formula	space group	system	functional	remark	result
Ba-Pd-Bi compound Ba2Pd2Bi3	#63	-	r2SCAN+rVV10	-	real part of the dielectric function at 633 nm 0.20; Im(ε) at 633 nm 14
beryllium tungsten nitride Be3WN4	#31	-	r2SCAN	-	hole effective mass along [010] 1.4 m0; a-axis hole mass mh,a 1.6 m0; effective hole mass along the crystallographic c axis 2.5 m0
MnSbSe3	Pnma	-	r2SCAN+rVV10	-	computed band gap with SOC 0.00 eV
sodium thallium neptunium telluride NaTl3Np2Te6	#12	-	r2SCAN+rVV10 shifted to the HSE06 gap	-	index of refraction along b at a wavelength of 589 nm 3.10; n(589 nm) nearly ⊥ bc 3.05; index of refraction at 589 nm for light polarized 5° from the c-axis 3.20
K2ZrBr4Cl2	#12	-	r2SCAN+rVV10	-	EFG tensor eigenvalue Vzz for Cl 4.03 ×10²¹ V/m²; quadrupole asymmetry parameter for chlorine 0.24; magnitude of the Cl quadrupole coupling constant 7.96 MHz; highest-frequency Cl NQR line 4.02 MHz
Tl2HfBr2Cl4	#12	-	HSE06	-	computed direct band gap 4.66 eV; computed band gap with SOC 4.38 eV; computed smallest same-k valence-to-conduction gap with SOC 4.48 eV
zirconium cobalt phosphide Zr2CoP	#11	-	r2SCAN	-	C44 102 GPa; C55 85.3 GPa; C66 102 GPa; C15 -2.8 GPa; C25 5.0 GPa; C35 -13.7 GPa
rubidium lanthanum promethium sulfide Rb3LaPm2S6	#12	-	r2SCAN+rVV10	4f levels left out	computed band gap 2.67 eV
Mg-Pd-Au compound Mg6PdAu3	#11	-	r2SCAN	-	electron occupation of the 4d subshell per palladium atom 9.7; Pd 4d-band center vs. EF (occupied states) -3.14 eV; electron occupation of the 5d subshell per gold atom 9.8; Au 5d-band center vs. EF (occupied states) -5.13 eV
lanthanum magnesium arsenide LaMg3As3	#148	-	r2SCAN+rVV10	-	bulk elastic modulus 57 GPa
C13H9BCl3N	#2	-	r2SCAN+rVV10	-	elastic shear modulus 4.6 GPa; Young's modulus 12.4 GPa; Poisson ratio (ν) 0.34; density 1.64 g cm⁻³; bulk modulus 12.4 GPa; universal anisotropy index (5G_V/GR + KV/KR − 6) 4.3
potassium cobalt hydride K2CoH5	#123	-	r2SCAN shifted to the HSE06 gap	-	direct-transition absorption onset at α = 1 × 10⁴ cm⁻¹ 4.34 eV; computed absorption onset energy minus bandgap 1.08 eV; direct-transition absorption onset at α = 10 × 10⁴ cm⁻¹ 5.59 eV; absorption coefficient at 589 nm from direct transitions 0.00 per μm; ideal PCE at 0.5 μm absorber thickness (direct transitions only) 0.5 %
Rb2GeO2S	#2	-	r2SCAN shifted to the HSE06 gap	-	refractive index at 589 nm in a direction 29° from the a axis 1.71; index of refraction at 589 nm almost perpendicular to the ab-plane 1.75; RI at 589 nm (vibration direction 48° from b) 1.87
La3CuSiS7	#173	-	r2SCAN shifted to the HSE06 gap	-	long-wavelength limit of the optical refractive index n∞ 2.51; electronic dielectric constant 6.28; refractive index at 589 nm 2.66; birefringence in the long-wavelength limit 0.079; Δn at 589 nm 0.103; Abbe number 13
strontium cobalt phosphide SrCo2P4	#139	-	r2SCAN	-	real part of the dielectric function at 633 nm 6.0; Im(ε) at 633 nm 14
MgNiRh2C	P4/mmm	-	r2SCAN	-	electron occupation of the 3d subshell per nickel atom 8.8; Ni 3d-band center vs. EF (occupied states) -1.93 eV; electron occupation of the 4d subshell per rhodium atom 8.3; Rh 4d-band center vs. EF (occupied states) -2.75 eV; electron occupation of the 2p subshell per carbon atom 3.3; C 2p-band center vs. EF (occupied states) -5.91 eV
Sc-Zn-Al compound Sc3Zn2Al4	#12	-	r2SCAN	-	computed band gap 0.00 eV
dinickel germanide	#194	-	r2SCAN	-	imaginary part of the interband dielectric function at 3 eV 9.2; imaginary part of the interband dielectric function at 5 eV 12
Co2AlB2	Cmmm	-	r2SCAN	-	d ln μ/d ln V of the magnetic moment μ 2.54; bulk modulus 227 GPa
lanthanum iridium antimonide LaIr2Sb2	#129	193Ir Mössbauer spectroscopy	r2SCAN	-	average isomer shift relative to Ir metal -0.59 mm/s
Co-Pt compound Co2Pt3	#139	-	r2SCAN	-	saturation magnetisation μ_0M_s 0.89 T; spin polarisation at the Fermi level -53 %
Ti-Nb compound TiNb15	#221	-	r2SCAN	-	V/N 18.0 A^3/atom
rubidium cadmium gold sulfide RbCdAuS2	#54	-	r2SCAN+rVV10	-	me* 0.42 m0
SrRuIn4	Cmcm	-	r2SCAN	-	free-carrier plasma energy without interband screening 3.99 eV; lowest bare plasma energy over all polarisations 3.49 eV; position of the lowest plasmon resonance 11.70 eV; localized surface plasmon resonance quality factor −ε1/ε2 at 633 nm 0.34; absorptance averaged over the solar spectrum in the opaque limit 35 %; luminous transmittance T_lum for a 10 nm thin film 25 %
lithium tin chloride Li2Sn5Cl12	#12	-	r2SCAN+rVV10	-	mean Bader basin volume V_Bader of Li 3.6 Å³; mean Bader basin volume V_Bader of Sn 23.1 Å³; mean Bader basin volume V_Bader of Cl 31.2 Å³
cesium calcium cadmium fluoride Cs4CaCd3F12	#229	-	r2SCAN+SOC	-	energy separation of the spin-split valence bands 0.00 meV; linear-in-k valence-band spin-splitting parameter 0.00 eV Å; conduction-band spin splitting Δc 0.00 meV; conduction-band spin-splitting constant α 0.00 eV Å
Mg8RhAg2	Immm	-	r2SCAN	-	average net Bader charge per Mg atom 1.41 e; average net Bader charge per Rh atom -4.99 e; average net Bader charge per Ag atom -3.14 e
rubidium gallium chloride RbGa3Cl8	#12	-	r2SCAN+rVV10	-	mean Bader basin volume V_Bader of Rb 28.9 Å³; mean Bader basin volume V_Bader of Ga 15.8 Å³; mean Bader basin volume V_Bader of Cl 32.8 Å³
palladium tin silicide Pd5SnSi	#123	-	r2SCAN	-	V/N 15.7 A^3/atom
lanthanum cobalt silicide La5CoSi2	#55	-	r2SCAN	-	V/N 28.1 A^3/atom
C16H14BrNO4	#4	-	r2SCAN+rVV10	-	electron occupation of the 2p subshell per nitrogen atom 3.5; nitrogen 2p band centre (filled states only, valence band top at zero) -5.13 eV; electron occupation of the 4p subshell per bromine atom 5.0; bromine 4p band centre (filled states only, valence band top at zero) -2.60 eV
europium digermanide	#65	-	r2SCAN	-	imaginary part of the interband dielectric function at 0.5 eV 47; imaginary part of the interband dielectric function at 0.75 eV 67; imaginary part of the interband dielectric function at 1 eV 47; imaginary part of the interband dielectric function at 1.25 eV 34; imaginary part of the interband dielectric function at 1.5 eV 30; imaginary part of the interband dielectric function at 2 eV 15